Simulation summary

At the r2SCAN level, SnCu2Tl2Te4 [Fmm2, No. 42] shows a shear modulus of 15 GPa and a Young's modulus of 39 GPa.

According to r2SCAN, TaV5C4 [C2/m] has a shear modulus of 121 GPa and a Young's modulus of 312 GPa.

At the r2SCAN level, ZnIr2Ta [I4/mmm, No. 139] shows a shear modulus of 113 GPa and a Young's modulus of 298 GPa.

According to r2SCAN+rVV10, PtBa2Sb2 [C2/m, No. 12] has a shear modulus of 23 GPa and a Young's modulus of 59 GPa.

At the r2SCAN+rVV10 level, C6H5O4N2F [P21/c, No. 14] shows a shear modulus of 8 GPa and a Young's modulus of 21 GPa.

According to r2SCAN, Al2Ti5 [C2/m, No. 12] has a shear modulus of 63 GPa and a Young's modulus of 158 GPa.

At the r2SCAN+rVV10 level, As4S3 [R-3m, No. 166] shows a shear modulus of 23 GPa and a Young's modulus of 56 GPa.

According to r2SCAN, Ti6CN2 [C2/m, No. 12] has a shear modulus of 88 GPa and a Young's modulus of 226 GPa.

According to r2SCAN, eta-carbide-type Zn3Zr3O has a shear modulus of 80 GPa and a Young's modulus of 199 GPa.

According to r2SCAN+rVV10, Cd2MgTe3 [Cc, No. 9] has a shear modulus of 13 GPa and a Young's modulus of 36 GPa.

At the r2SCAN level, Ga4Mg2Nd [Immm, No. 71] shows a shear modulus of 41 GPa and a Young's modulus of 100 GPa.

According to r2SCAN, Sn2Be2SbP3 [C2, No. 5] has a shear modulus of 49 GPa and a Young's modulus of 119 GPa.

According to r2SCAN, TiZrSi2 [Pmn21, No. 31] has a shear modulus of 101 GPa and a Young's modulus of 248 GPa.

According to r2SCAN, SiO2 [Fd-3m, No. 227] has a shear modulus of 58 GPa and a Young's modulus of 154 GPa. In the lab, SiO2 (amorphous, fused quartz) shows a Young's modulus of 73 GPa. In the lab, SiO2 (amorphous, vitreous) shows a shear modulus of 31 GPa (298 K).

According to r2SCAN, InCuTe2 [I-42d, No. 122] has a shear modulus of 22 GPa and a Young's modulus of 57 GPa. Measurements on it find a Young's modulus of 64 GPa (chalcopyrite, ultrasound).

At the r2SCAN level, CoNb15B16 [Cmm2, No. 35] shows a shear modulus of 196 GPa and a Young's modulus of 471 GPa.